DFT results

Calculations on a substitutional Ti impurity at the La site in hexagonal lanthanum(III) oxide (P-3m1, No. 164) (total magnetization (μB): 1 for q = 0, 0 for q = -1, metastable minimum for q = 0) with DFT-r2SCAN (remark: the spin is unsure; this method missed its lab check) yield a transition level above valence band (0/-1) of 3.81 eV and a transition level below conduction band (0/-1) of 0.42 eV.

Calculations on a substitutional C impurity at the O site in bixbyite indium sesquioxide (Ia-3, No. 206) (overall spin moment 1 μB when the defect charge is +3, 0 μB when it is +2) with DFT-r2SCAN (remark: it has rearranged away from the named sites; a lower state was found; one charge is never the lowest (negative U); this method missed its lab check) yield a transition level above valence band (+3/+2) of 0.84 eV and a transition level below conduction band (+3/+2) of 0.83 eV.

With HSE06 on r²SCAN geometries, we obtain for an Mo atom dissolved interstitially in amorphous Ge2As3Se5 (averaged over the lowest-energy site in each cell) (remark: not checked against measurements; a learned potential made the glass; the guest binds to a flaw of the glass in some cells; charge or spin leaves the guest in some cells; an electronic state is unsure; inside a band) a transition level above valence band (+4/+3) of -0.52 eV.

Calculations on B at an interstitial site in rhombohedral bismuth triselenide (R-3m, No. 166) with r²SCAN+rVV10 with HSE06 band edges (remark: a lower state may be missing; spin-orbit coupling matters here, and is left out; this method missed its lab check) yield a transition level above valence band (+3/+1) of 0.69 eV and a transition level below conduction band (+3/+1) of 0.12 eV.